Simulation summary

We ran DFT-r2SCAN on Bi1 Er2 Li3 S6 [No. 12] and found that its electron effective mass me* at 4° to [101] is 0.51 m_e, its conduction-band effective mass along b is 0.60 m_e and its electron effective mass me* at 2° to [10−1] is 0.82 m_e.
When Li1 O4 Pt1 Rh1 [No. 74] is calculated with DFT-r2SCAN, the conduction-band effective mass along b is 0.83 m_e, the effective electron mass in the a direction is 0.90 m_e and the electron mass parallel to the c-axis is 1.0 m_e.
When C11H6ClN4O3Re [No. 2] is calculated with r²SCAN+rVV10, the electron effective mass me* at 19° to [110] is 2.1 m_e, the electron effective mass me* at 19° to [1−10] is 6.8 m_e and the me* (⊥ ab) is 38 m_e.
When MgAl6O10 [Cm] is calculated with DFT-r2SCAN, the effective electron mass in the a direction is 0.41 m_e, the conduction-band effective mass along b is 0.42 m_e and the me* (⊥ ab) is 2.6 m_e.